When the band of the Si-O stretch of OH bonded to Si (mixed with the bend of OH bonded to Si; motion of the slab's own bonds; one mode per cell) at the reacting site after the step O-MoOCl3* + H2S → O-MoOCl2(SH)* + HCl (earlier: MoOCl4 binds at O-H and loses Cl as HCl) on α-cristobalite SiO2(101) with 4.9 single silanols per nm² (1.6 nm² cell) is calculated with rev-vdW-DF2 (remark: the product may have lower forms), the avg. bond length (stretching bonds) is 1.643 Å.